Simulation summary

Q: What does DFT-HSE06 give for Mn2CoZn (P4mm) (+1.5% biaxial strain in the (100) plane)?
A: The volume is 15.6 Å³ per atom.

Task: estimate the DFT-r2SCAN result for La2PdAl6 (P-3m1).
Answer: density 4.862 g/cm³, mean distance to the nearest neighbour 2.723 Å, lattice constant a 6.057 Å, lattice constant c 5.871 Å and mean distance from the La site to its 18 nearest neighbours 3.458 Å